- Al2SnSe in I-42d, at 4 GPa: MACE-MPA-0 (machine-learned potential) volume 25.8 Å³/atom
- C$_{8}$H$_{6}$N$_{2}$O$_{2}$S$_{4}$ in No. 2, at 4 GPa: r²SCAN+D3(BJ) calculated band gap 0.88 eV
- antimony sulfide (Sb$_{2}$S$_{3}$), sheet: LDA ionization energy 5.62 eV
- ordered Sb$_{2}$S$_{1.5}$Te$_{1.5}$ in No. 8: PET-OMat-S+D3(BJ) (machine-learned potential) bulk modulus 29 GPa